formula; space group; system; functional; largest displacement of a host atom [Å]
Y5SnTe4; I4/m; neutral Sn interstitial, 30-atom cell; DFT-r2SCAN; 2.868
MgScNi; No. 123; O_i⁰ center, 24-atom cell; DFT-r2SCAN; 0.137
Zr6C5; No. 12; B_i⁰ center, 33-atom cell; DFT-r2SCAN; 0.062
Nb2MoGa2; No. 127; O_i⁰ center, 30-atom cell; DFT-r2SCAN; 0.196
Ag5Cu2; I4/mmm; neutral Ag interstitial, 35-atom cell; DFT-r2SCAN; 2.307
zinc blende titanium carbide; -; Cu_i⁰ center, 54-atom cell; DFT-r2SCAN; 0.129
PbCd5Se6; No. 146; Se_i⁰ center, 24-atom cell; DFT-HSE06; 1.515
Ba6GaSb2; No. 157; H_i⁰ center, 27-atom cell; DFT-r2SCAN; 0.353
RbCdIrCl6; No. 149; F_i⁰ center, 27-atom cell; DFT-r2SCAN; 2.639
Zr4N3; I4/mmm; neutral C interstitial, 35-atom cell; DFT-r2SCAN; 0.056
Ba3OS2; No. 164; O_i⁰ center, 24-atom cell; DFT-r2SCAN; 0.170
americium(III) chloride (AmCl3); No. 176; O_i⁰ center, 24-atom cell; DFT-PBEsol; 0.022
Hg2Zn2Se3Te; P-4m2; neutral H interstitial, 32-atom cell; DFT-r2SCAN; 1.028
Ca4MgSe5; No. 166; Se_i⁰ center, 40-atom cell; DFT-HSE06; 0.791
CaAu2Ge2; I4/mmm; neutral H interstitial, 25-atom cell; DFT-r2SCAN; 0.599
Ba2MgP2; No. 72; Li_i⁰ center, 30-atom cell; DFT-r2SCAN; 0.336